Within HSE06 on r2SCAN geometries, an O atom (neighbours Ga at 1.83 Å (which has 3 O), Zn at 1.97 Å (4 O), Ga at 2.11 Å (5 O); 2.0 Å from the defect) at an O vacancy holding one H (charge 0; as H on metal; the missing O was bonded to 2 Ga and 2 Zn; nearest metals Zn at 1.9 Å, Zn at 2.0 Å, Ga at 2.4 Å, Ga at 2.4 Å and Zn at 3.1 Å) in amorphous gallium-zinc oxide (1:1 Ga:Zn) (remark: not checked against measurements; a learned potential made the glass; this form is never the stable one in HSE06) is found to have a ¹⁷O isotropic hyperfine coupling constant of -87.0 MHz, a smallest-magnitude ¹⁷O A-tensor principal component of -63.0 MHz, a principal ¹⁷O hyperfine coupling constant of intermediate magnitude of -64.0 MHz and a ¹⁷O HFC tensor principal value of greatest magnitude of -132 MHz.

Within DFT-r2SCAN, an O atom (neighbours Ga at 1.81 Å (which has 3 O), In at 2.11 Å (5 O), In at 2.16 Å (7 O); 2.25 Å from the defect) at an O vacancy holding one H (charge 0; as H on metal; the missing O was bonded to 3 In and 1 Ga; nearest metals In at 1.8 Å, In at 2.4 Å, Ga at 2.5 Å, In at 3.5 Å and In at 3.6 Å) in amorphous indium gallium zinc oxide with an atomic ratio of In:Ga:Zn = 2:1:1 (remark: not checked against measurements; a learned potential made the glass; this form is never the stable one in HSE06) is found to have a ¹⁷O isotropic hyperfine coupling constant of -39.1 MHz, a smallest-magnitude ¹⁷O A-tensor principal component of -21.9 MHz, a principal ¹⁷O hyperfine coupling constant of intermediate magnitude of -22.7 MHz and a ¹⁷O HFC tensor principal value of greatest magnitude of -72.6 MHz.